DFT results

crystal & space group & system & observed & method & remark & surface energy σ [J m⁻²] \\
\hline
ordered In0.6Ga0.4P0.2Sb0.8 & R3m, No. 160 & (11-20) facet, 6.6 Å slab & - & HSE06 hybrid DFT & doubtful: it includes the strain energy of another functional's geometry & 0.40 \\
Ag4CuIn3 & P3m1, No. 156 & (11-20) facet, 4.6 Å slab & - & DFT (PBEsol) & - & 0.81 \\
LaZnAl & C2/m, No. 12 & (110) facet, 7.9 Å slab & - & r2SCAN meta-GGA & - & 1.37 \\
Cr3N2 & R-3c & (0001) surface, 9.4 Å film & - & OFR2 & doubtful: it includes the strain energy of another functional's geometry & 2.27 \\
CrB-type SrGe & Cmcm & (001) surface, 14.5 Å film & - & DFT-LDA & doubtful: it includes the strain energy of another functional's geometry & 0.75 \\
InGaPSb & Cm & (010) surface, 4.2 Å film & - & r2SCAN meta-GGA & - & 0.43 \\
Zr4PtCu & I422, No. 97 & (100) facet, 13.3 Å slab & - & r2SCAN+SOC & doubtful: it includes the strain energy of another functional's geometry & 1.91 \\
BeCdZnTe3 & P3m1, No. 156 & (11-20) facet, 6.4 Å slab & - & mBEEF & doubtful: it includes the strain energy of another functional's geometry & 0.22 \\
MgSeO4 & I-4 & (100) surface, 13.5 Å film & - & N12-SX & doubtful: it includes the strain energy of another functional's geometry & 0.43 \\
chromium (Cr) & Im-3m, No. 229 & (311) facet, 8.9 Å slab & Cr (bcc, Im-3m): mean surface energy 2.2 J/m² & ADP (force field) & - & 2.34 \\
SrIn2P2 & R-3m & (11-20) surface, 6.1 Å film & - & SOGGA & doubtful: it includes the strain energy of another functional's geometry & 0.86 \\
MoRh4Pt4 & I4/mmm, No. 139 & (100) facet, 16.3 Å slab & - & MACE-MPA-0 (machine-learned potential) & - & 2.24 \\